First-principles data

the Σ25 (534)[11-2] symmetric tilt grain boundary in diamond-cubic Si / r²SCAN (remark: from thin grains and few k-points, so it can be tenths of an eV off) / highest occupied level minus bulk valence band maximum: 0.02 eV / lowest unoccupied level with respect to the bulk conduction band bottom: 0.20 eV
first transition state in the aqueous cleavage of the Si-H bond of SiH(GeH3)F-H (a cluster model of SiGe) by HF, 3 further explicit waters, etchant at 1 mol/L, associative path; at this point: Si-F forms / B3LYP-D4/C-PCM / length of the Si–H bond to the leaving group: 1.477 Å / magnitude of the imaginary vibrational frequency: 81 cm⁻¹ / forming Si–F bond distance: 2.346 Å / angle θ between the incipient bond and the bond to the leaving group (LG): 77 °
Sn–O bond breaking mediated by two HF in the SnO<sub>2</sub> model compound Sn(OH)<sub>3</sub>-OSn(OH)<sub>3</sub> in water, 1 M pre-complexed etchant, +3 explicit H2O, new metal-ligand bond forms first / ωB97M-V/SMD//B3LYP-D4 (remark: this method missed its lab check; includes the metal's uptake of water; the metal may hold too few waters; forms with a further bridge, which can be much lower, were left out) / Gibbs energy ΔG of the post-reactive complex relative to the reactants at infinite separation (25 °C): -121.4 kJ mol⁻¹
wurtzite AlN in P63mc, Ru on Al's site, charge +1, atom: Al with 4 N at 1.88 to 1.96 Å, 4.8 Å from the defect / HSE06 ΔSCF on r2SCAN geometries (remark: such values missed their lab check, which had only other elements) / Al 2p BE shift vs. pristine crystal: 0.57 eV
aqueous cleavage of the Si-O bond of SiF-O at a corner of the cube Si8O12, whose other corners bear H (a cluster model of SiO2) by water, neat H₂O, 3 added explicit H₂O, associative route other than the lowest-lying one located / LC-ωPBE-D3(BJ)/SMD//B3LYP-D4 (remark: this method missed its lab check) / activation free energy at 25 °C (largest rise from the reactants or any earlier minimum): 62.9 kJ mol⁻¹
second transition state in the aqueous oxidation of the Si-Si bond of SiF3-SiH3 (a cluster model of silicon) by peracetic acid, 3 further explicit waters, etchant at 1 mol/L, multistep oxidation; at this point: Si-O forms, Si-Si breaks, O-O breaks and H transfer / B3LYP-D4/C-PCM / d(Si–Si) for the bond to the leaving group: 2.431 Å / magnitude of the imaginary vibrational frequency: 467 cm⁻¹
clean ruthenium (0001) versus OH-terminated amorphous HfO<sub>2</sub> (6.7 OH/nm²), initial uptake of (cyclopentadienyl)tris(dimethylamido)hafnium after the inhibitor trimethylamine (100 Pa; a layer with a one-molecule gap in each cell wherever it stays), precursor pressure at the surface 10 Pa / transition-state theory on r2SCAN+rVV10 (no better than guessing on published processes) (remark: this method missed its lab check on sticking probabilities; first steps on ideal surfaces, not a film's selectivity; one patch of a glass that a learned potential made; this approach missed its lab check on selectivity; uptake on Ru(0001) may be too high) / base-10 logarithm of the uptake rate on Ru(0001) relative to HfO<sub>2</sub> at 150 °C: -2.8 / base-10 logarithm of the uptake rate on Ru(0001) relative to HfO<sub>2</sub> at 250 °C: -4.4 / base-10 logarithm of the uptake rate on Ru(0001) relative to HfO<sub>2</sub> at 350 °C: -5.4
monoclinic (P21/c) Hf0.5Zr0.5O2 with Ga on 12.5% of the cation sites and compensating vacancies on 3.12% of the O sites, stress-free, one quasi-random Hf14Zr14Ga4O62 cell / r²SCAN / mean static relative permittivity at constant strain: 18.3 / smallest principal value of ε<sub>r</sub>^S (static): 16.0 / median principal value of the static relative permittivity tensor, constant strain: 18.5 / largest principal static dielectric constant at fixed strain: 20.3
Cu in Fm-3m, cubic, Hf substitutional (HfCu) / LAK + defect scattering theory / residual resistivity per atomic percent in the dilute limit: 9.96 μΩ cm per at.%
polar o-ZrO<sub>2</sub> co-doped with cation-site Ga (12.5%) and anion-site F (6.25%), cell and ions relaxed to zero stress, single Zr<sub>28</sub>Ga<sub>4</sub>O<sub>60</sub>F<sub>4</sub> SQS cell, single-domain state, 1 along the long axis, 3 along P measured from the fluorite phase / LDA (remark: not checked against measurements; uncertain, as one strain is very soft) / piezoelectric strain coefficient d<sub>31</sub>: -2.1 pm/V / piezoelectric strain coefficient d<sub>32</sub>: -6.9 pm/V / piezoelectric strain coefficient d<sub>15</sub>: -1.6 pm/V / piezoelectric strain coefficient d<sub>24</sub>: 13.3 pm/V
amorphous indium-gallium oxide (3:1 In:Ga), O atom (bonded to 3 In and 1 Ga; 3.91 Å from the defect) at an O vacancy (charge +2; the missing O was bonded to 4 In; nearest metals In at 2.3 Å, In at 2.3 Å, In at 2.5 Å, In at 3.0 Å and In at 3.2 Å) / HSE06 on r2SCAN geometries (remark: such values missed their lab check; a learned potential made the glass; includes a lasting rearrangement of the glass) / ¹⁷O C_Q: 2.52 MHz
gas-phase reaction Ni(dmamp)2 + H2 → NiH(dmamp) + Hdmamp, dmamp: 1-dimethylamino-2-methyl-2-propoxo / ωB97M(2)//PBE0-D3(BJ) (remark: not checked against measurements; far from the other functionals; a ground state's spin is unsure) / heat of reaction at 298 K (ΔH, negative if exothermic): 218.1 kJ mol⁻¹
gaseous IrCp(CO)(CNMe), name: carbonyl(cyclopentadienyl)(methyl isocyanide)iridium / binary-encounter-Bethe (BEB) theory on Hartree-Fock orbitals with an ωB97M-V threshold (remark: not checked against measurements; Hartree-Fock's electronic state may differ from DFT's) / electron-impact ionization rate constant (Maxwellian EEDF, T<sub>e</sub> = 2 eV): 1.5e-15 m³/s / electron-impact ionization rate constant (Maxwellian EEDF, T<sub>e</sub> = 3 eV): 8e-15 m³/s / electron-impact ionization rate constant (Maxwellian EEDF, T<sub>e</sub> = 5 eV): 4e-14 m³/s / electron-impact ionization rate constant (Maxwellian EEDF, T<sub>e</sub> = 10 eV): 1.8e-13 m³/s
gaseous Rh(N2)⁻, singlet, anion of: (dinitrogen)rhodium / ωB97X-D3(BJ) / center–ligand internuclear distance R(Rh–N): 1.803 Å
wet-etch reaction in which aqueous F⁻ breaks the Si-Si bond of silicon modeled as a Si(OH)<sub>3</sub>-SiH<sub>2</sub>OH cluster, 3 additional explicit H₂O, etchant at 1 mol L⁻¹, associative reaction path / r2SCAN-D4/SMD//B3LYP-D4 (remark: this method missed its lab check; the change with temperature is unreliable; a lower path may exist) / log10 k (Eyring, per bond, k in s⁻¹, 80 °C, 1 M etchant): 2.7
amorphous In-Zn oxide (In:Zn = 1:5), O atom (bonded to 3 In and 1 Zn; 3.73 Å from the defect) at interstitial H (charge -1; as a hydroxyl; nearest metals Zn at 2.4 Å, Zn at 2.5 Å, Zn at 2.5 Å, Zn at 2.5 Å and Zn at 2.6 Å) / r²SCAN (remark: not checked against measurements; a learned potential made the glass; it may ionize in a larger cell; metals trap two of the electrons, and in HSE06 such forms are almost never as stable as charge +1; without the cell's charged background, about 0.2 eV higher per unit of positive charge; with the core hole its sign may differ) / initial-state O 1s core-level binding energy shift relative to the O average in the defect-free film: -0.01 eV / initial-state ΔBE(O 1s) vs. the same atom without the defect: -0.01 eV